Computed values

When O5SbTa (Pmc21) is calculated with r²SCAN, the harmonic mean of the directional hole effective masses is 1.785 m_0.

We ran PBEsol on fluorite-type platinum dialuminide (Fm-3m) and found that its stiffness matrix element C44 is 46.21 GPa, its ν_H is 0.364, its aggregate compressional wave velocity V_P is 4.904 km/s, its polycrystalline transverse sound velocity is 2.264 km/s and its Debye characteristic temperature from elastic data is 294.5 K.